Simulation summary

At the HSE level, a vacant O site near the interface of orthorhombic-phase Hf0.5Zr0.5O2(100) on amorphous Al2O3 (o-Hf0.5Zr0.5O2, 5.9 Å from interface 1, 1×Hf + 2×Zr coordination) (remark: one site in one model; a metastable level; the defect moves or rebonds away from this site; this method missed its lab check) shows a CTL (+2/+1) relative to the o-Hf0.5Zr0.5O2 VBM of 4.85 eV, a (+2/+1) defect level below EC of o-Hf0.5Zr0.5O2 of 0.71 eV, a +2/+1 trap level above the valence band edge of amorphous Al2O3 of 4.64 eV and a separation between the amorphous Al2O3 conduction-band edge and the +2/+1 trap level, EC − Et of 0.80 eV.